First-principles data

GaNiGe (#129) was studied in HSE06, where its calculated band-gap energy equals 0.0 eV.

Within HSE06, PdCsO₆Br (#149) is found to have a calculated band-gap energy of 3.2 eV.

Mo₃CP₂ (#155) was studied in r2SCAN, where its calculated band-gap energy equals 0.0 eV.

Mg3AgCu2 (P-3m1) was studied in HSE06, where its calculated band-gap energy equals 0.0 eV.

Within TASK, In₂LiNaTe₄ (#82) (strained +4.5% in shear between [001] and [100]) is found to have a calculated band-gap energy of 2.5 eV.

Ga₅InSe₆ (#8) was studied in HSE06+D3(BJ), where its calculated band-gap energy equals 2.0 eV.

In the lab, unstrained SnI2 (C2/m) shows a band gap of 2.4 eV. tin diiodide (#156) (strained +3.38% in shear between [0001] and [11̄00]) was studied in r2SCAN, where its calculated band-gap energy equals 2.0 eV.

Within PBEsol, Ru₂Ti (#227) is found to have a calculated band-gap energy of 0.0 eV.

Within HSE06, Mg₃SSeTe (#44) is found to have a calculated band-gap energy of 2.8 eV.

Zr4AlGe (I422) was studied in HSE06, where its calculated band-gap energy equals 0.0 eV.

MgZn7O8 (P3m1) (+3% biaxial strain in the (0001) plane) was studied in HSE06, where its calculated band-gap energy equals 2.8 eV.

Measurements on unstrained GeO2 (hexagonal, quartz type, P3121) find a band gap of 6.6 eV. Within GW (G0W0@r²SCAN), α-quartz germania (strained +6.75% in shear between [11̄00] and [112̄0]) is found to have a calculated band-gap energy of 6.4 eV.